compound & system & theory & remark & result \\
\hline
HfO₂ in the polar orthorhombic Pca2_1 phase & (111) film, ε_xx = ε_yy = +1% & r2SCAN meta-GGA & not checked against measurements & calculated bandgap 4.95 eV \\
(Al, Y)-codoped HfO₂ in the antipolar Pbca structure (6.25% and 6.25% cation substitution, respectively, with compensating vacancies at 3.12% of O sites) & fully relaxed, single Hf₂₈Al₂Y₂O₆₂ SQS & HSE06 on r²SCAN+rVV10 geometries & not checked against measurements & calculated bandgap (counting any defect levels) 5.69 eV \\
180° domain wall on the (100) plane of Pca2_1 Hf₀.₅Zr₀.₅O₂ & with the tetragonal pattern reversed and the polar layers in register, cations ordered in planes that alternate along c & HSE06 on r²SCAN+rVV10 geometries & not checked against measurements & calculated bandgap (of a single domain, on the supercell's k-mesh) 5.62 eV; calculated bandgap (with the walls, on the supercell's k-mesh) 5.65 eV; ΔE_VBM relative to a single domain -0.03 eV; E_c − E_c(single domain) -0.01 eV \\
Ga-substituted Al₀.₆₇Sc₀.₃₃N in the layered hexagonal phase, kept flat, with Ga at 33.3% cation-site occupancy & fully relaxed, single Sc₁₆Al₁₆Ga₁₆N₄₈ SQS & HSE06 on r²SCAN+rVV10 geometries & this method missed its lab check & calculated bandgap (counting any defect levels) 2.97 eV \\
tetragonal (P42/nmc) ZrO2 with Ga on 6.25% of the cation sites and V on 6.25% of the cation sites & stress-free, one quasi-random Zr28Ga2V2O64 cell & HSE06 hybrid DFT & not checked against measurements; the tetragonal cell is distorted, and is tetragonal only on average & calculated bandgap (counting any defect levels) 4.26 eV \\
polar orthorhombic (Pca21) ZrO2 with Cr on 6.25% of the cation sites and compensating vacancies on 1.56% of the O sites & stress-free, one quasi-random Zr30Cr2O63 cell, uniform polarization reversal with oxygen crossing the cation planes, through Pbcm & HSE06 on r²SCAN+rVV10 geometries & - & calculated bandgap (at the transition state) 3.64 eV \\
HfO₂ in the monoclinic P21/c phase, Sc substituting on 3.12% of cation sites and F on 1.56% of anion sites & fully relaxed, single Hf₃₁ScO₆₃F SQS & HSE06 on r²SCAN+rVV10 geometries & not checked against measurements & calculated bandgap (counting any defect levels) 5.72 eV \\
(111)-stacked superlattice of MgO and BeO, both in the sodium chloride structure & 1 and 1 cation planes in turn, stress-free, space group R32 & HSE06 on r²SCAN+rVV10 geometries & not checked against measurements; the rock-salt cell is probably only metastable; the structure is a saddle, not a minimum & calculated bandgap 7.27 eV \\
5-layer stack of BN in Ab Bc Ab Bc Ca stacking & stacking listed bottom to top, anions in uppercase & HSE06 on r²SCAN+rVV10 geometries & not checked against measurements & calculated bandgap 5.56 eV \\
h-BN-like bulk AlN (layers kept flat) with 8.33 cat.% In overall and alternating In-containing and In-free basal planes & variable-cell relaxation to zero stress, Al₄₄In₄N₄₈ supercell & HSE06 on r²SCAN+rVV10 geometries & this method missed its lab check & calculated bandgap (counting any defect levels) 4.04 eV \\
polar orthorhombic (Pca21) Hf₀.₅Zr₀.₅O₂ with Al on 6.25% of the cation sites and Ta on 6.25% of the cation sites & fully relaxed, single Hf₁₄Zr₁₄Al₂Ta₂O₆₄ SQS & HSE06 on r²SCAN+rVV10 geometries & not checked against measurements & calculated bandgap (counting any defect levels) 5.36 eV \\
polar orthorhombic (Pca21) HfO2 with uncompensated vacancies on 3.12% of the O sites & (001) film at 0% biaxial strain, Hf32O62 cell & HSE06 on r²SCAN+rVV10 geometries & not checked against measurements & calculated bandgap (counting any defect levels) 2.17 eV \\
P21/c ZrO₂ with 6.25% of the cations replaced by Al, charge-balanced by O vacancies at 1.56% site concentration & epitaxial constraint: polar phase (001), biaxial strain +2%, orientation of lowest energy for this phase, 1 SQS, Zr₃₀Al₂O₆₃ & HSE06 on r²SCAN+rVV10 geometries & not checked against measurements & calculated bandgap (counting any defect levels) 5.27 eV \\
m-phase Hf₀.₅Zr₀.₅O₂ (P21/c) containing barium at 6.25% and tantalum at 12.5% of all cations & fully relaxed, single Hf₁₃Zr₁₃Ta₄Ba₂O₆₄ SQS & HSE06 hybrid DFT & not checked against measurements; the monoclinic phase is strongly distorted & calculated bandgap (counting any defect levels) 4.99 eV \\
bilayer α-In₂Se₃ with AcBbA BcCaB stacking (tetrahedral sides facing each other) & biaxially strained by -2%, stacking written from the bottom layer up, anion sites capitalized & r²SCAN+rVV10 & not checked against measurements; a layer's own planes slip at some shifts, so it may keep its form only by symmetry & calculated bandgap 0.96 eV \\
perovskite SrTiO₃:Y,F (1 Y_Ti + 1 F_O per 8 f.u.) & space group P1, fully optimized lattice, most stable atomic arrangement found & r²SCAN+rVV10 & not checked against measurements & calculated bandgap 2.64 eV \\
lithium and niobium co-doped GaN, hexagonal BN-like polymorph with planarity enforced, 8.33% and 8.33% of cation sites respectively & fully relaxed, single Ga₄₀Li₄Nb₄N₄₈ SQS & r2SCAN meta-GGA & the same calculation in HSE06 missed its lab check & calculated bandgap (counting any defect levels) 1.00 eV \\
strontium-doped ZrO₂ in the polar Pca2_1 phase, Sr on 3.12% of cation sites with compensating V_O on 1.56% of O sites & ε = -3% (biaxial), (001) film, Zr₃₁SrO₆₃ SQS supercell, uniform P reversal along the tetragonal-mediated path & HSE06 on r²SCAN+rVV10 geometries & - & calculated bandgap (at the transition state) 5.24 eV \\
rutile TiO₂/SnO₂ (001) superlattice & 7 and 1 cation planes in turn, stress-free, space group Pmna & DD-PBE0 on r²SCAN+rVV10 geometries & not checked against measurements & calculated bandgap 3.18 eV \\
Er-doped rutile TiO₂ with 2 Er replacing Ti and 1 O vacancy per 12 formula units & configuration: lowest-energy found, stress: none, space group: Pm & HSE06 on r²SCAN+rVV10 geometries & not checked against measurements; the rutile cell can't hold a distortion that may lower it; its symmetry isn't settled; 4f levels left out & calculated bandgap 3.62 eV \\
wurtzite AlN with Y on 33.3% of the cation sites & (0001) film at +3% biaxial strain, one quasi-random Al32Y16N48 cell & HSE06 on r²SCAN+rVV10 geometries & this method missed its lab check & calculated bandgap (counting any defect levels) 3.67 eV \\
a (110) superlattice of rutile TiO2 and SiO2 & 1 and 3 cation planes in turn, stress-free, space group Pmm2 & DD-PBE0 on r²SCAN+rVV10 geometries & not checked against measurements & calculated bandgap 3.35 eV \\
BaZrO₃ perovskite & (001) film at +3% biaxial strain, space group Ima2 & DD-PBE0 on r²SCAN+rVV10 geometries & not checked against measurements; its symmetry isn't settled & calculated bandgap 4.82 eV \\
P21/c Hf₀.₅Zr₀.₅O₂ with 6.25% of the cations replaced by Lu, charge-balanced by O vacancies at 1.56% site concentration & fully relaxed, single Hf₁₅Zr₁₅Lu₂O₆₃ SQS & HSE06 on r²SCAN+rVV10 geometries & not checked against measurements & calculated bandgap (counting any defect levels) 4.96 eV \\
RP Sr₄Ti₃O₁₀ & (001) film at -1% biaxial strain, space group Cmce & HSE06 on r²SCAN+rVV10 geometries & not checked against measurements & calculated bandgap 3.49 eV \\
tetragonal Hf₀.₅Zr₀.₅O₂ (P42/nmc) whose cation sites are 6.25% Ga and 6.25% Sc and whose O sites are 3.12% vacant for charge compensation & fully relaxed, single Hf₁₄Zr₁₄Ga₂Sc₂O₆₂ SQS & HSE06 on r²SCAN+rVV10 geometries & not checked against measurements & calculated bandgap (counting any defect levels) 5.64 eV \\
P21/c HfO₂ with 3.12% of the cations replaced by Mg, charge-balanced by O vacancies at 1.56% site concentration & epitaxial constraint: polar phase (001), biaxial strain 0%, orientation of lowest energy for this phase, 1 SQS, Hf₃₁MgO₆₃ & HSE06 on r²SCAN+rVV10 geometries & not checked against measurements & calculated bandgap (counting any defect levels) 5.64 eV \\
wurtzite Al₀.₆₇Sc₀.₃₃N doped with 8.33% Ga on the cation sites & Al₂₈Sc₁₆Ga₄N₄₈ SQS (one configuration), (0001) film strained biaxially by -3%, homogeneous +P to -P or reverse switching through the layered hexagonal structure & HSE06 on r²SCAN+rVV10 geometries & - & calculated bandgap (at the transition state) 2.87 eV \\
wurtzite GaN doped with 25% Sc on the cation sites & (0001) thin film under +2% biaxial strain, one quasirandom Ga₃₆Sc₁₂N₄₈ supercell & DFT (PBEsol) & the same calculation in HSE06 missed its lab check & calculated bandgap (counting any defect levels) 2.08 eV \\
perovskite SrTiO₃ with 4 Sr replaced by Ba in a supercell of 8 formula units & one quasi-random cell, (001) film at 0% biaxial strain, space group Cc & DD-PBE0 on r²SCAN+rVV10 geometries & not checked against measurements; for one orientation of the dopants & calculated bandgap 3.58 eV \\
polar orthorhombic (Pca21) Hf0.5Zr0.5O2 with Y on 6.25% of the cation sites and compensating vacancies on 1.56% of the O sites & (111) film at -2% biaxial strain, one quasi-random Hf15Zr15Y2O63 cell, lowest unconstrained path found for polarization reversal in 32 formula units & HSE06 on r²SCAN+rVV10 geometries & - & calculated bandgap (at the transition state) 4.79 eV \\
polar orthorhombic (Pca21) ZrO2 with Ce on 12.5% of the cation sites, with the dopants filling adjacent cation planes in turn, normal to the polar phase's b axis & stress-free, Zr28Ce4O64 cell & HSE06 on r²SCAN+rVV10 geometries & not checked against measurements & calculated bandgap (counting any defect levels) 3.89 eV \\